NaAlP2S6 (Fdd2) | AMSET (on r²SCAN's bands) | electron drift mobility in the photodiode 18.0 cm²/Vs | μp in the photodiode 3.0 cm²/Vs
chalcopyrite ZnSnP2 | r²SCAN's bands fitted to HSE06's (with spin-orbit coupling) | HSE06 band gap of the underlying bands, including spin–orbit coupling 1.67 eV
Zn3Mn9O16 (P-4m2) | r²SCAN+rVV10 (remark: the magnetic order is undecided) | highest magnetic moment on any atom 3.89 Bohr magnetons | magnetization 0.19 T | FM stabilisation energy against the most favourable competing order -77 meV per magnetic atom
Li2Au6In (P4_2/mnm) | r2SCAN meta-GGA | magnetization M 0.00 μ_B/atom
Hf4CoPt (I422) | r²SCAN, with independent particles | film extinction coefficient at 365 nm 2.54 | n (film, λ = 365 nm) 2.13
Hg2Tl6Sb (P-62m) | r2SCAN meta-GGA | bulk modulus K 27 GPa
Ca3(BO3)P (P6_3/mmc) | strained cells' levels (r²SCAN, without spin-orbit coupling) | CBM deformation potential E_def 2.7 eV
ThNbC2 (Pnma) | isotropic Eliashberg theory in PBEsol | superconducting transition temperature from isotropic Eliashberg theory 0.5 K
Ba5Cr5O14(11-20) (P-3m1) | r2SCAN meta-GGA | γ_surf 0.85 J m-2
Ba2YReO6 (Fm-3m), (111) surface | r2SCAN meta-GGA | γ_surf 1.38 J m-2
Th3Bi2As (C2/m) | r²SCAN+rVV10 | average volume per atom 31.4 Å3/atom
FeSbO4 (I4_1md), temperature: 300 | Boltzmann equation in r²SCAN+U (remark: without scattering by spins) | r2SCAN+U direction-averaged lattice thermal conductivity κL at 300 K 22.4 W/mK | minimum over directions of the lattice thermal conductivity κl at 300 K from Boltzmann transport using r2SCAN with a Hubbard U correction 21.42 W/mK | κ_lat anisotropy ratio (max/min) at 300 K from BTE calculations using r2SCAN with a Hubbard U correction 1.13
YSc4Zr (Amm2) | r2SCAN meta-GGA | bulk modulus K 57 GPa
Na2ZnPtO4 (P2/c), (010) surface | r2SCAN meta-GGA | γ_surf 1.09 J m-2
β-VTeO4 | r²SCAN+U, with HSE06's ε∞ | highest zone-centre vibrational frequency including the LO shift 1020 cm-1 | maximum refractive index n over all polarization directions 2.11
NaErP2S6 (P-1) | r2SCAN meta-GGA (remark: 4f moments left out) | magnetization M 0.00 μ_B/atom
K2ZnTe2 (Ibam) | Boltzmann equation in r²SCAN+rVV10 | fraction of the phonon thermal conductivity carried by interband tunneling at 300 K (r2SCAN BTE) 8.19 % | lattice thermal conductivity anisotropy ratio κ_max/κ_min at 300 K (BTE, r2SCAN) 2.14 | lowest principal lattice thermal conductivity at 300 K from the phonon Boltzmann equation with r2SCAN force constants 0.76 W/mK | average frequency-normalised phonon linewidth at 300 K (Boltzmann transport, r2SCAN) 3.18 % | r2SCAN BTE lattice thermal conductivity at 300 K, averaged over x, y and z 1.12 W/mK | mean phonon thermal conductivity κph at 300 K and 20 nm grain size calculated using r2SCAN with van der Waals corrections 0.597 W/mK
CaAu4Si2 (Cmmm) | G0W0 from r²SCAN | hot-electron lifetime at 2 eV (G0W0) 15.4 fs | G0W0 electron inelastic scattering length at 2 eV 9.6 nm | G0W0 electron inelastic scattering length at 5 eV 1.6 nm | G0W0 hole lifetime at 2 eV 11.0 fs | inelastic scattering length of holes at 2 eV in the G0W0 approximation 6.5 nm
SiS (Pnma) | r²SCAN+D4 | computed smallest direct bandgap minus fundamental bandgap of an isolated layer 0.06 eV | depth of the highest occupied state below the vacuum level in an isolated layer 5.50 eV | vacuum potential step across an isolated monolayer 0.00 eV | computed bandgap difference ΔEg (isolated layer minus bulk crystal) 1.61 eV | net magnetic moment per unit area of a freestanding monolayer 0 μB per nm²
In2KrSe2 (R-3m), non-spin-polarized | r²SCAN+rVV10 | formation enthalpy -0.54 eV atom⁻¹
Nb4VO12 (P1) | HSE06, on the structure from r²SCAN+U, of the electrons alone, at long wavelengths | optical birefringence 0.075 | refraction index 2.228
Na2CoGeO4 (Pmn2_1) | r²SCAN+U, for one domain at 0 K | absolute c-axis piezoelectric strain coefficient d33 16.3 pC/N
BaSn2O5(100) (Pbam) | r2SCAN meta-GGA | γ_surf 0.89 J m-2
Ta6Fe7 μ phase | r²SCAN+rVV10 | highest magnetic moment on any atom 2.56 Bohr magnetons | magnetization 0.00 T | spin polarization ratio at the Fermi energy (absolute value) 0.00 % | FM stabilisation energy against the most favourable competing order -15 meV per magnetic atom